Formula	Space group	Method	Remark	Result
SrRhGaO6	P312	PET-OMat-S (machine-learned potential)	-	bulk modulus K 82 GPa
Cs2ZrClBr5	I4mm	LAK	doubtful	hole effective mass m_h* harmonically averaged over directions 1.380 mₑ